Computed values

[HSE06] Zr3AlN (Cmcm), r2SCAN structure, axes a < c < b: G/A (ballistic) across (111) = 0.650 ×10¹⁵ S/m²
[GGA-PBEsol] orthorhombic zirconium copper silicide (ZrCuSi) (Pnma), at the r2SCAN equilibrium geometry, lattice constants ordered b < a < c: G/A (ballistic) across (111) = 0.368 ×10¹⁵ S/m²
[r²SCAN] B2 AuCd (Pm-3m) (remark: not checked against measurements; the lattice has imaginary phonons at 295 K in one or more functionals): G/A (ballistic) across (001) = 0.813 ×10¹⁵ S/m², G/A (ballistic) across (110) = 0.795 ×10¹⁵ S/m², G/A (ballistic) across (111) = 0.826 ×10¹⁵ S/m², mean ballistic G/A, averaged over all planes = 0.806 ×10¹⁵ S/m²
[GGA-PBEsol] orthorhombic niobium nickel arsenide (NbNiAs) (Pnma), at the r2SCAN equilibrium geometry, lattice constants ordered b < a < c: G/A (ballistic) across (111) = 0.159 ×10¹⁵ S/m²
[GGA-PBEsol] orthorhombic La-Ni compound La2Ni3 (Cmce), r2SCAN-optimized geometry with lattice parameters a < c < b: G/A (ballistic) across (001) = 0.452 ×10¹⁵ S/m², G/A (ballistic) across (100) = 0.451 ×10¹⁵ S/m², G/A (ballistic) across (010) = 0.432 ×10¹⁵ S/m², G/A (ballistic) across (110) = 0.457 ×10¹⁵ S/m², G/A (ballistic) across (101) = 0.451 ×10¹⁵ S/m², G/A (ballistic) across (011) = 0.444 ×10¹⁵ S/m²
[GGA-PBEsol] rhombohedral Li-Tl compound Li5Tl2 (R-3m), cell and coordinates from the r²SCAN meta-GGA: G/A (ballistic) across (0001) = 0.605 ×10¹⁵ S/m², G/A (ballistic) across (10-10) = 0.596 ×10¹⁵ S/m², G/A (ballistic) across (11-20) = 0.581 ×10¹⁵ S/m², G/A (ballistic) across (10-11) = 0.600 ×10¹⁵ S/m²
[TASK] cubic Ca-Cu-In compound CaCu4In (F-43m) (remark: not checked against measurements): G/A (ballistic) across (001) = 0.596 ×10¹⁵ S/m², G/A (ballistic) across (110) = 0.649 ×10¹⁵ S/m², G/A (ballistic) across (111) = 0.644 ×10¹⁵ S/m², mean ballistic G/A, averaged over all planes = 0.632 ×10¹⁵ S/m²
[r2SCAN with spin–orbit coupling] ScPdSn (P-62c), r2SCAN structure: G/A (ballistic) across (0001) = 0.260 ×10¹⁵ S/m², G/A (ballistic) across (10-10) = 0.116 ×10¹⁵ S/m², G/A (ballistic) across (11-20) = 0.116 ×10¹⁵ S/m², G/A (ballistic) across (10-11) = 0.199 ×10¹⁵ S/m²
[HSE06] fcc copper (remark: not checked against measurements): G/A (ballistic) across (001) = 1.09 ×10¹⁵ S/m², G/A (ballistic) across (110) = 1.17 ×10¹⁵ S/m², G/A (ballistic) across (111) = 1.13 ×10¹⁵ S/m², mean ballistic G/A, averaged over all planes = 1.14 ×10¹⁵ S/m²
[r2SCAN with spin–orbit coupling] cubic molybdenum platinum nitride (Mo3Pt2N) (P4_132), cell and coordinates from the r²SCAN meta-GGA: G/A (ballistic) across (001) = 0.107 ×10¹⁵ S/m², G/A (ballistic) across (110) = 0.104 ×10¹⁵ S/m², G/A (ballistic) across (111) = 0.106 ×10¹⁵ S/m²
[r²SCAN] B32 LiZn, cell and coordinates from the r²SCAN meta-GGA: G/A (ballistic) across (001) = 0.893 ×10¹⁵ S/m², G/A (ballistic) across (110) = 0.867 ×10¹⁵ S/m², G/A (ballistic) across (111) = 0.895 ×10¹⁵ S/m²
[LAK] cubic Y-Ni-Al compound Y3Ni6Al2 (Im-3m), cell and coordinates from the r²SCAN meta-GGA: G/A (ballistic) across (001) = 0.266 ×10¹⁵ S/m², G/A (ballistic) across (110) = 0.270 ×10¹⁵ S/m², G/A (ballistic) across (111) = 0.271 ×10¹⁵ S/m²
[r²SCAN] rhombohedral lithium tin sulfide (LiSnS2) (R-3m), cell and coordinates from the r²SCAN meta-GGA (remark: the lattice has imaginary phonons at 295 K in one or more functionals): G/A (ballistic) across (0001) = 0.346 ×10¹⁵ S/m², G/A (ballistic) across (10-10) = 0.386 ×10¹⁵ S/m², G/A (ballistic) across (11-20) = 0.385 ×10¹⁵ S/m², G/A (ballistic) across (10-11) = 0.380 ×10¹⁵ S/m²
[r²SCAN] Y3Ir (Pnma), r2SCAN structure, axes c < a < b: G/A (ballistic) across (111) = 0.234 ×10¹⁵ S/m²
[r2SCAN with spin–orbit coupling] hexagonal strontium palladium arsenide (SrPdAs) (P6_3/mmc), cell and coordinates from the r²SCAN meta-GGA: G/A (ballistic) across (0001) = 0.107 ×10¹⁵ S/m², G/A (ballistic) across (10-10) = 0.540 ×10¹⁵ S/m², G/A (ballistic) across (11-20) = 0.560 ×10¹⁵ S/m², G/A (ballistic) across (10-11) = 0.505 ×10¹⁵ S/m²
[r²SCAN] fluorite-type yttrium dihydride, cell and coordinates from the r²SCAN meta-GGA: G/A (ballistic) across (001) = 0.457 ×10¹⁵ S/m², G/A (ballistic) across (110) = 0.493 ×10¹⁵ S/m², G/A (ballistic) across (111) = 0.524 ×10¹⁵ S/m²